First-principles data

At the DD-PBE0 on HSE06 geometries level, C on O's site next to a vacancy of O in α-Al2O3 in R-3c (charge +1, spin 1/2, about C1 symmetry, nucleus: Al with 5 O at 1.84 to 2.06 Å and 1 C at 2.08 Å, 2.08 Å from the atom with the most spin) shows an aluminum-27 nuclear quadrupole coupling eQV_zz/h of -6.23 MHz and a N↑ − N↓ in the atom's Voronoi cell of 0.044 electrons.
According to DD-PBE0 on HSE06 geometries, the nitrogen self-interstitial in wurtzite AlN in P63mc (charge +2, spin 1/2, about C1 symmetry, nucleus: Al with 4 N at 1.82 to 1.99 Å, 2.54 Å from the atom with the most spin) has an aluminum-27 nuclear quadrupole coupling eQV_zz/h of 21.1 MHz and a N↑ − N↓ in the atom's Voronoi cell of 0.021 electrons.